Simulation summary

r²SCAN predicts that AcHgRb₂F₈ [P1̄, no. 2] has an average electron effective mass of 26.00 m0.